We ran HSE on Zr2AlC [R-3m] and found that its computed band gap is 0.00 eV.

We ran r2SCAN+D4 on Cs₂KOCl [P4/mmm] and found that its energy of formation is -1.54 eV/atom.

When the cesium rubidium telluride Cs₃RbTe₂ [P4̄m2] (ε_biax = +1.5% in the (001) plane, all other strains zero) is calculated with GGA-PBEsol, the lowest optical phonon at the zone centre (negative if imaginary) is 36.07 cm⁻¹, the mean electronic relative permittivity is 3.589, the long-wavelength refractive index (mean over directions) is 1.894 and the birefringence (extraordinary less ordinary index) is -0.004.

When AlBN₂ [Pmn2₁] (+2% (100) biaxial strain) is calculated with PET-OMAD-S (machine-learned potential), the volume is 8.3 Å³/atom.